the gas-phase reaction AlMe2(iBu) → AlHMe2 + Me2C=CH2
functional: CCSD(T)//PBE0-D3(BJ)
remark: not checked against measurements
reaction enthalpy at 298 K: 101.4 kJ/mol

•C≡Si_3 centre near the polar-face 4H-SiC/SiO2 interface, 0.8 Å into the 4H-SiC from interface 2, the C face, (000-1), of 4H-SiC against SiO2, total charge 0, reaction: C-H + HF → C-F + H2
functional: HISS
remark: one path at one site in one model; not checked against measurements
energy of the initial state relative to the neutral passivated site alone and HF in the gas: -0.09 eV
energy of the final state relative to the neutral passivated site alone and HF in the gas: 2.17 eV
reaction energy from separated reactants to separated products: 2.14 eV

amorphous mixed oxide of indium, gallium and zinc in the atomic proportions 3:1:2, Ga atom (bonded to 4 O; 2.90 Å from the defect) at an O vacancy holding one H (charge +1; as H on metal; the missing O was bonded to 1 In, 1 Ga and 2 Zn; nearest metals Zn at 2.0 Å, Zn at 2.0 Å, In at 2.5 Å, Ga at 2.9 Å and Ga at 3.2 Å)
functional: HSE06 on r2SCAN geometries
remark: such values missed their lab check; a learned potential made the glass
quadrupole coupling C_Q of ⁷¹Ga: 20.9 MHz

gas-phase ion-pair formation e⁻ + InH3(NMe3) → InH3⁻ + NMe3⁺ + e⁻
functional: PBE0-D3(BJ)//ωB97X-D3(BJ)
remark: not checked against measurements
thermochemical threshold energy at 0 K: 7.86 eV

3C-SiC, silicon vacancy defect, net spin moment: 0 μB for charge 0, 1 μB for charge -1, metastable defect configuration for charge -1
functional: DD-r2SCAN
remark: the spin is unsure; may be a broken-symmetry spin state; such values missed their lab check
vertical emission energy if radiative (electron capture at charge 0): 0.53 eV
vertical photoionization energy (electron release from charge -1): 1.06 eV
vertical emission energy if radiative (hole capture at charge -1): 1.55 eV
vertical photoionization energy (hole release from charge 0): 2.07 eV

SiO2 on (001) silicon under 1.5% in-plane biaxial compression, O atom (bonded to 2 Si at 1.63 to 1.64 Å with an angle of 141°; 0.4 Å into the Si from the interface) in a stack
functional: PBEsol ΔSCF on HSE06 geometries
remark: atoms' shifts narrowly missed their lab check; one small model of the interface; includes this model's interface dipole
core-level O 1s binding-energy shift (relative to the mean line inside the amorphous SiO2): -1.44 eV
initial-state part of the O 1s shift (relative to the mean line inside the amorphous SiO2): -0.02 eV
final-state (screening) part of the O 1s shift (relative to the mean line inside the amorphous SiO2): -1.42 eV

cubic Mo in Im-3m, compression ∥ [111], all other σij = 0
functional: DFT (r2SCAN)
remark: past the first instability in r2SCAN
distance between the Mo-Mo neighbours that the load stretches most (at 24% compressive strain): 2.930 Å
distance between the Mo-Mo neighbours that the load stretches most (at 26% compressive strain): 2.960 Å
distance between the Mo-Mo neighbours that the load stretches most (at 28% compressive strain): 3.006 Å
distance between the Mo-Mo neighbours that the load stretches most (at 30% compressive strain): 3.052 Å

MoP in P-6m2, free-standing 1.12 nm thick (10-10) film, 8 atomic layers, unlike faces with the top one P-terminated, with 9.7 H atoms/nm² adsorbed in an ordered layer on the top face, 300 K, current along [1-210]
functional: DFT (r2SCAN)
remark: not checked against measurements
ballistic conductance per width: 7.26 G₀/nm
ballistic conductance per cross-sectional area: 0.502 ×10¹⁵ S/m²
ratio to the bulk's ballistic conductance per area: 0.837
ratio to the bulk's conductivity (at the same constant relaxation time): 0.579
ratio to the clean film's ballistic conductance (along the same crystal direction): 0.906